Calculated properties

At the r2SCAN meta-GGA level, Ni3Cu2Zn3 (Immm) (+3% biaxial strain in the (001) plane, other dimensions held) shows a mean NN distance of 2.494 Å, a shortest bond length from Ni to its first coordination sphere of 2.470 Å and a maximum distance from Ni to its first-shell neighbors of 2.988 Å.
At the r2SCAN meta-GGA level, wurtz-stannite copper zinc silicon sulfide (uniaxial strain ∥ [010]: +4.5%, transverse dimensions constant) shows a mean NN distance of 2.223 Å, a shortest bond length from Si to its first coordination sphere of 2.157 Å and a maximum distance from Si to its first-shell neighbors of 2.168 Å.
At the rev-vdW-DF2 level, CaPbZn2O2S2 (P3m1) (on the lattice of SrPbZn2O2S2) shows a mean NN distance of 2.171 Å and a mean Ca-site bond distance (CN = 3) of 2.317 Å.
According to rev-vdW-DF2, Zn2Sc2S2Se3 (No. 164) (in the Zn2Al2S2Se3 lattice) has a mean NN distance of 2.454 Å and a mean Sc-site bond distance (CN = 4) of 2.487 Å.